Within MS1, tetragonal ZrAgPdAl (space group I-4m2) (keeping the ZrRhPdAl lattice) is found to have a density of states within about 0.2 eV of the Fermi level of 0.442 states/eV per atom and a mean Fermi velocity of 3.573 10⁵ m/s.

Within SG4, orthorhombic LaTaSe4 (space group Cmc21) is found to have a volume of 25 Å³/atom.